Simulation summary

| crystal | space group | theory | remark | theoretical bandgap energy [eV] |
|---|---|---|---|---|
| Rb₂NdPuTe₄ | P2/m, no. 10 | HSE06 | 4f levels left out | 1.90 |
| TiTe₃ | Cmcm, no. 63 | HSE06 | - | 0.00 |
| FrCuF₃ | I4/mcm, no. 140 | HSE06 | - | 4.96 |
| CsPo₂O₆ | Fd3̄m, no. 227 | HSE06 | - | 0.00 |
| NaLi(NO3)2 | C2/c | HSE06 | - | 5.01 |
| Fe₄CoRhSi₂ | P4̄m2, no. 115 | r²SCAN | - | 0.00 |
| Ra₂MnPuO₆ | Fmmm, no. 69 | HSE06 | - | 2.81 |
| Sr₃Pt₄Zn₄ | Immm, no. 71 | r²SCAN | - | 0.00 |
| AgCoPtO₄ | Imma, no. 74 | HSE06 | - | 2.39 |
| Y₃BiO₃ | C2/m, no. 12 | HSE06 | - | 0.71 |
| AgMnTe2 | Ibam | HSE06 | - | 0.00 |
| TlYOSe | P4/nmm | HSE06 | - | 1.21 |